[rev-vdW-DF2//r2SCAN+rVV10] clean InP(110), etch step *InCl + HCl(g) → *InCl-Cl + H (on 1 P), where Cl is shared with In (HCl splitting its H-Cl bond; once the site has reacted with 1 HCl), 1.47 nm² cell (remark: not checked against measurements; a higher saddle may lie on the way; the product is barely a minimum; the saddle covers only a later part of the step; the saddle covers only part of the step): reverse barrier = 0.01 eV
[r2SCAN+rVV10] Si(100)-(2×1), with one H on each dimer atom, etch step Cl(g) → Cl (on its neighbour Si), with the surface's Si-Si parted (the first reaction of Cl• near the Si-Si back bond of (*Si)2(*SiH)SiCl), 1.18 nm² cell (remark: this method missed its lab check on barriers; a barrierless path may exist; another bond may react more easily; its electronic state is in doubt; semilocal DFT tends to lower or remove radicals' barriers; the etchant has already bound at the start; the path was followed in a higher electronic state; the saddle covers only part of the step; the saddle may be that of another motion): reverse barrier = 0.26 eV
[r2SCAN+rVV10] (2×1) Si₀.₅Ge₀.₅(100) with one hydrogen atom chemisorbed on each atom of the surface dimers, etch step (*GeH)(*Si)2SiH + Cl2(g) → (*Si)2SiHCl + *GeHCl (Cl2 breaking the Si-Ge dimer bond), at the Si that starts bonded to H at 1.49, Si at 2.35, Si at 2.36 and Ge at 2.46 Å, whose 2.46 Å bond breaks, 1.22 nm² cell (remark: this method missed its lab check on barriers; a lower path may exist; for an etchant aimed at that atom, though a free one may go elsewhere; one random arrangement of the alloy; the molecule's second half may instead land elsewhere or escape): reverse barrier = 3.32 eV
[r2SCAN+rVV10] bixbyite-structure In₂O₃(111) surface hydroxylated with 3.4 bridge-bonded OH per nm², reaction OH* + EtSH → SEt* + H2O (surface group's replacement), 1.78 nm² cell (remark: not checked against measurements; a barrierless path may exist; a higher saddle may lie on the way; the saddle covers only a later part of the step; the saddle covers only part of the step): reverse barrier (from the adsorbed products) = 0.45 eV